Computed values

At the PBEsol level, fcc Cu Σ3(112)[1-10] symmetrical tilt grain boundary with O solute (areal solute density 1/0.63 nm⁻²) (remark: only its sign in r2SCAN was checked against measurements) shows a solute-induced change in the work of separation per solute atom in the Rice-Wang model, solute staying where cleavage leaves it (negative = embrittling) of -1.32 eV.
According to RPBE, Nb at a Σ = 5 (001) twist boundary in bcc Mo (areal solute density 1/0.99 nm⁻²) (remark: only its sign in r2SCAN was checked against measurements) has a solute-induced change in the work of separation per solute atom in the Rice-Wang model, solute staying where cleavage leaves it (negative = embrittling) of 0.02 eV.
At the PBEsol level, the Mn-doped (10-12)[1-210] symmetric tilt GB in hcp Ru (areal solute density 1/0.69 nm⁻²) (remark: only its sign in r2SCAN was checked against measurements) shows a Rice-Wang ΔW<sub>sep</sub> per solute, most favorable free-surface site on either side of the fracture (< 0 embrittling) of 0.17 eV.
According to RPBE, P_Ru at the Σ3 (111)[1-10] STGB in CsCl-type RuAl (areal solute density 1/0.62 nm⁻²) (remark: not checked against measurements; the fracture surfaces are metastable) has a Rice-Wang ΔW<sub>sep</sub> per solute, most favorable free-surface site on either side of the fracture (< 0 embrittling) of -1.50 eV.
According to r2SCAN, Ag on the Co site at the Σ11 (113)[1-10] symmetric tilt grain boundary in fluorite CoSi<sub>2</sub> (areal solute density 1/0.94 nm⁻²) (remark: not checked against measurements; the host has moments that may be an artifact; the fracture surfaces are metastable) has a solute-induced change in the work of separation per solute atom in the Rice-Wang model, solute staying where cleavage leaves it (negative = embrittling) of -1.46 eV, a ΔW<sub>sep</sub> (solute at its as-cleaved surface site) of -0.25 J m⁻² and a surface binding energy of the solute with respect to a substitutional site in bulk CoSi<sub>2</sub>, solute left in place on cleavage, negative for binding of -2.26 eV.